{"formula": "Sn2Ge3", "sg": "R-3m", "case": "-0.8% biaxial strain in the (0001) plane", "xc": "GFN1-xTB (tight binding)", "energy relative to the unstrained cell [meV/atom]": 1.128, "mean in-plane stress, positive in tension [GPa]": -0.765}
{"formula": "WMoO6", "case": "sheet, +4.5% biaxial strain in its plane", "xc": "PET-OMat-S (machine-learned potential)", "energy relative to the unstrained cell [meV/atom]": 44.50, "mean in-plane stress, positive in tension [N/m]": 7.003}
{"formula": "indium gallium sulfide InGaS₃", "sg": "R3c, no. 161", "case": "biaxially strained by +1.5% in the (0001) plane", "xc": "SevenNet-l3i5+D3(BJ) (machine-learned potential)", "energy relative to the unstrained cell [meV/atom]": 4.754, "mean in-plane stress, positive in tension [GPa]": 2.446}
{"formula": "intermetallic Ba₄Bi₃", "sg": "I-43d, no. 220", "case": "biaxially strained by +1.5% in the (111) plane", "xc": "CHGNet 0.3.0 (machine-learned potential)", "energy relative to the unstrained cell [meV/atom]": 1.223, "mean in-plane stress, positive in tension [GPa]": 0.265}
{"formula": "TiHfCSi", "sg": "Pmn2₁, no. 31", "case": "biaxially strained by -2.4% in the (001) plane", "xc": "PET-OMAD-S (machine-learned potential)", "energy relative to the unstrained cell [meV/atom]": 20.99, "mean in-plane stress, positive in tension [GPa]": -11.03}
{"formula": "copper nickel titanium sulfide Cu₂NiTi₃S₈", "sg": "R-3m, no. 166", "case": "biaxially strained by +1.6% in the (0001) plane", "xc": "CHGNet 0.3.0 (machine-learned potential)", "energy relative to the unstrained cell [meV/atom]": 2.579, "mean in-plane stress, positive in tension [GPa]": 1.496}
{"formula": "indium gallium aluminum nitride In₃GaAl₂N₆", "sg": "Cm, no. 8", "case": "biaxially strained by -2.4% in the (001) plane", "xc": "MACE-MPA-0 (machine-learned potential)", "energy relative to the unstrained cell [meV/atom]": 12.01, "mean in-plane stress, positive in tension [GPa]": -6.251}
{"formula": "tungsten molybdenum silicide WMo₂Si₆", "sg": "C222, no. 21", "case": "uniaxial [100] strain of -1%", "xc": "DFT (PBEsol)", "energy relative to the unstrained cell [meV/atom]": 1.671, "uniaxial stress, positive in tension [GPa]": -4.074}
{"formula": "Sc2InN3", "sg": "P-3m1", "case": "+3% biaxial strain in the (0001) plane", "xc": "r²SCAN+D3(BJ)", "energy relative to the unstrained cell [meV/atom]": 29.82, "mean in-plane stress, positive in tension [GPa]": 13.01}
{"formula": "Ni₆Ir₂GeSi₇", "sg": "Pm, no. 6", "case": "biaxially strained by +0.5% in the (001) plane", "xc": "SevenNet-l3i5 (machine-learned potential)", "energy relative to the unstrained cell [meV/atom]": 0.402, "mean in-plane stress, positive in tension [GPa]": 0.970}
{"formula": "titanium tungsten oxide TiWO₅", "sg": "Pmn2₁, no. 31", "case": "biaxially strained by +2.4% in the (001) plane, cell otherwise fixed", "xc": "r2SCAN meta-GGA", "energy relative to the unstrained cell [meV/atom]": 14.45, "mean in-plane stress, positive in tension [GPa]": 7.123}
{"formula": "BaSrHfZrO6", "sg": "F-43m", "case": "+2% biaxial strain in the (001) plane, other dimensions held", "xc": "SevenNet-l3i5 (machine-learned potential)", "energy relative to the unstrained cell [meV/atom]": 13.55, "mean in-plane stress, positive in tension [GPa]": 6.969}